DFT-r2SCAN predicts that TiRu3C in Pm-3m has a theoretical density of 9.39 g/cm³, an energy relative to competing phases of 131 meV/atom and a total DOS at the Fermi energy of 0.26 per eV per atom.

DFT-r2SCAN predicts that orthorhombic Na2Te4O11 in #44 has a theoretical density of 4.45 g/cm³, an energy relative to competing phases of 78 meV/atom and a cohesive energy E_c of 3.69 eV per atom.